Q: What does PBEsol give for a neutral vacancy on the S sublattice (site 4 of 4) in Sn₄S₅TeSe₂ (Cm) (calculated in a cell of 24 atoms)?
A: The DOS within ~0.4 eV of EF is 0.174 states/eV per atom.